Hf2BTe (R-3m), neutral vacancy on the B sublattice, 28-atom cell by optB88-vdW → density of states within about 0.4 eV of the Fermi level 0.424 states/eV per atom
YFeI (C2/m) by r2SCAN+D3(BJ) → density of states within about 0.4 eV of the Fermi level 0.371 states/eV per atom, spin polarisation near the Fermi level -43.19 %, largest spin moment on one atom 1.739 μB
HfZr3NbN5 (I4mm) by r²SCAN → density of states within about 0.4 eV of the Fermi level 0.344 states/eV per atom
MnPd14Cu (P4/mmm) by r2SCAN+rVV10 → density of states within about 0.4 eV of the Fermi level 1.146 states/eV per atom, spin polarisation near the Fermi level -13.91 %, largest spin moment on one atom 4.235 μB